Computed values

reaction Mo(PF3)6(g) + 9 H2(g) + 6 NH3(g) → Mo(s) + 3 N2(g) + 6 PH3(g) + 18 HF(g) | RPBE//rev-vdW-DF2 (remark: this method missed its lab check, putting depositions too far uphill) | reaction energy without zero-point or thermal corrections: 12.76 eV | reaction Gibbs energy at 200 °C with all gaseous species at partial pressures of 1 bar: 3.28 eV | reaction Gibbs energy at 300 °C with all gaseous species at partial pressures of 1 bar: 1.45 eV | reaction Gibbs energy at 400 °C with all gaseous species at partial pressures of 1 bar: -0.36 eV